Simulation summary

We ran r2SCAN with HSE06 band edges on P on In's site in Ca3InP3 [Pnma] (in the growth that favours it most) (remark: further charges may be stable) and found that its formation energy E_f of the defect with charge +2 for a Fermi level at the top of the valence band is 0.60 eV, its formation energy E_f of the defect with charge +1 for a Fermi level at the top of the valence band is 1.29 eV, its formation energy E_f of the defect with charge 0 for a Fermi level at the top of the valence band is 1.91 eV, its formation energy E_f of the defect with charge -1 for a Fermi level at the top of the valence band is 3.04 eV and its formation energy E_f of the defect with charge -2 for a Fermi level at the top of the valence band is 4.32 eV.
When CsCl-type HgLi (110) (top layer HgLi, then HgLi) is calculated with r2SCAN, the direction-averaged surface stress (tensile positive) is 0.2 N/m.
We ran r2SCAN on rhombohedral C3Ta4 (0001) [R3m] (top layer Ta, then C and, on the other side, top layer Ta, then C, Ta and C) and found that its average surface energy is 2.81 J m⁻² and its average of the principal surface stresses (mean of both faces, tension positive) is 2.2 N/m.
When a random substitutional alloy of Cu2ZnSi0.25Ge0.75Te4 [I-42m] is calculated with r2SCAN+rVV10, the mean atomic volume is 27 A^3/atom.